elemental silicon, substitutional Sn impurity neighboring a Fe interstitial, charge +1, spin 3/2, about C2v symmetry, nucleus: Si with 4 Si at 2.35 to 2.36 Å, 4.77 Å from the atom with the most spin, mean of 2 alike | HSE06 (remark: the isotropic part lacks core polarization) | isotropic ²⁹Si hyperfine coupling a 2.68 MHz | axial ²⁹Si hyperfine coupling b (A∥ = a + 2b) -0.07 MHz
oxidation of the Si-Si linkage in SiH2(OH)-SiH2OH (a molecular model of silicon) in aqueous media with H2O2 as the oxidant, with 3 extra water molecules treated explicitly, 1 mol L⁻¹ etchant, oxidation via a multistep mechanism | r²SCAN-D4/SMD//B3LYP-D4 (remark: this method missed its lab check) | Gibbs energy of the reactant complex relative to the separated reactants (25 °C) 8.2 kJ/mol | Gibbs energy of the first intermediate relative to the separated reactants (adduct, 25 °C) 67.5 kJ/mol | Gibbs energy of the second intermediate relative to the separated reactants (adduct, 25 °C) 29.1 kJ/mol | Gibbs energy of the third transition state relative to the separated reactants (2 Si-O bonds form, Si-Si breaks, O-O breaks and 2 H transfers, 25 °C) 41.7 kJ/mol | Gibbs energy of the product complex relative to the separated reactants (25 °C) -559.9 kJ/mol
the reaction MoOBr* → MoO* + Br* on Mo(321) | harmonic transition-state theory on optB88-vdW//rev-vdW-DF2 (remark: the same calculation in rev-vdW-DF2 missed its lab check on barriers) | log10 of the forward rate constant in s⁻¹ (200 °C) 12.0 | log10 of the forward rate constant in s⁻¹ (300 °C) 12.1 | log10 of the forward rate constant in s⁻¹ (400 °C) 12.1 | log10 of the backward rate constant in s⁻¹ (300 °C, per site at unit coverages) 8.9
the gas-phase dissociation GeCl2(PH3)⁺ → GeCl2⁺ + PH3 | ωB97M-V//ωB97X-D3(BJ) (remark: not checked against measurements) | dissociation energy at 0 K 1.81 eV